r2SCAN+rVV10 run on In₂YTe (space group P4/mmm, #123) finished: magnetization M = 0.00 μB/atom